DFT results

formula & case & method & remark & energy relative to the F adatom [eV] \\
\hline
subsurface interstitial F under the Si/Ti-terminated C54-TiSi2(131) surface & axes a < b < c, the most weakly bound atom of an adsorbed layer of 5.4 F atoms/nm² (4 per cell), with the others left on the surface, most stable site 2.15 to 4.3 Å deep & rev-vdW-DF2 & this method missed its lab check on pure metals; metastable, as a structure with a displaced host atom lies lower & 2.96 \\
F absorbed interstitially just under the (111) surface of Mo & most favorable subsurface site in the top 2.15 Å for the most weakly adsorbed atom at a coverage of 5.8 F atoms per nm² (3 per supercell), the rest left on the surface & rev-vdW-DF2 & this method missed its lab check on pure metals; reference state: metastable, as a structure with another adatom moved lies lower & 5.32 \\
subsurface F_i at the Si-terminated hexagonal MoSi$_2$(10$\bar{1}$1) surface & most favorable subsurface site in the top 2.15 Å for the most weakly adsorbed atom at a coverage of 9.8 F atoms per nm² (7 per supercell), the rest left on the surface & BEEF-vdW on rescaled rev-vdW-DF2 geometries & the same calculation in rev-vdW-DF2 missed its lab check on pure metals; a whole plane shifted sideways, so it may depend on the slab's size; reference state: metastable, as a structure with a displaced host atom lies lower & 4.04 \\
subsurface interstitial F under the Ru(10-10) surface & the most weakly bound atom of an adsorbed layer of 10.1 F atoms/nm² (7 per cell), with the others left on the surface, most stable site 2.15 to 4.3 Å deep & r2SCAN+rVV10 on rescaled rev-vdW-DF2 geometries & the same calculation in rev-vdW-DF2 missed its lab check on pure metals & 5.82 \\